formula  symmetry  system  functional  remark  result
NbRh5Si  P4/mmm  -  r2SCAN+D3(BJ)+SOC  -  mean density of states in a window of roughly ±0.4 eV centred on E$_{F}$ 0.666 states/eV per atom
Y$_{3}$O  No. 182  neutral oxygen interstitial (O$_\text{i}$), 24-site supercell  DFT-LDA  -  mean density of states in a window of roughly ±0.4 eV centred on E$_{F}$ 1.073 states/eV per atom
CrPt6Au  P4/mmm  neutral Cr-on-Pt antisite (next to 4 Cr and 8 Pt), 32-atom cell  GGA-PBEsol  doubtful  mean density of states in a window of roughly ±0.4 eV centred on E$_{F}$ 0.991 states/eV per atom; spin polarisation of the electronic states near the Fermi level 25.11 %; total magnetic moment per cell 5.673 Bohr magnetons; maximum local spin moment 2.165 Bohr magnetons
La14YAl  P4/mmm  neutral La vacancy (site 4 of 5), 32-atom cell  r²SCAN  -  mean density of states in a window of roughly ±0.4 eV centred on E$_{F}$ 1.442 states/eV per atom
GdFe2  Fd-3m  Al substituting for Fe, 1 in 16  r²SCAN  -  mean density of states in a window of roughly ±0.4 eV centred on E$_{F}$ 0.975 states/eV per atom; spin polarisation of the electronic states near the Fermi level -46.98 %; maximum local spin moment 6.611 Bohr magnetons
L12 PdCu$_{3}$  No. 221  ruthenium atom occupying a copper lattice site (Ru$_\text{Cu}$), 1/24 substitution  GGA-PBEsol  -  mean density of states in a window of roughly ±0.4 eV centred on E$_{F}$ 0.469 states/eV per atom; spin polarisation of the electronic states near the Fermi level -2.08 %; maximum local spin moment 0.510 Bohr magnetons
Ba$_{3}$Sr$_{2}$Sb$_{3}$  No. 193  -  r²SCAN  -  mean density of states in a window of roughly ±0.4 eV centred on E$_{F}$ 0.368 states/eV per atom
SrAu2Sn2  P-1  -  r²SCAN  -  mean density of states in a window of roughly ±0.4 eV centred on E$_{F}$ 0.374 states/eV per atom
C15 NbCr$_{2}$  No. 227  copper atom occupying a niobium lattice site (Cu$_\text{Nb}$), 1/8 substitution  r²SCAN  -  mean density of states in a window of roughly ±0.4 eV centred on E$_{F}$ 0.816 states/eV per atom
ZnAl  P4/mmm  Cd substituting for Zn, 1 in 16  HISS  -  mean density of states in a window of roughly ±0.4 eV centred on E$_{F}$ 0.282 states/eV per atom
YCuP  No. 194  neutral phosphorus vacancy defect (Vac$_\text{P}$), 24-site supercell  GGA-PBEsol  -  mean density of states in a window of roughly ±0.4 eV centred on E$_{F}$ 0.560 states/eV per atom
Mn$_{3}$FeB$_{3}$C  No. 6  -  DFT-LDA  -  mean density of states in a window of roughly ±0.4 eV centred on E$_{F}$ 0.767 states/eV per atom; spin polarisation of the electronic states near the Fermi level -12.01 %; maximum local spin moment 1.802 Bohr magnetons
B20 PtAl  P213  -  DFT-LDA  -  mean density of states in a window of roughly ±0.4 eV centred on E$_{F}$ 0.242 states/eV per atom
TaV$_{3}$Te$_{8}$  No. 166  -  TM  -  mean density of states in a window of roughly ±0.4 eV centred on E$_{F}$ 0.648 states/eV per atom; spin polarisation of the electronic states near the Fermi level 44.18 %; maximum local spin moment 1.375 Bohr magnetons
Pt$_{3}$AgCu$_{4}$  No. 25  -  DFT-LDA  -  mean density of states in a window of roughly ±0.4 eV centred on E$_{F}$ 0.540 states/eV per atom
HgGeSb$_{2}$  No. 122  silicon atom occupying a germanium lattice site (Si$_\text{Ge}$), 1/10 substitution  GGA-PBEsol  -  mean density of states in a window of roughly ±0.4 eV centred on E$_{F}$ 0.137 states/eV per atom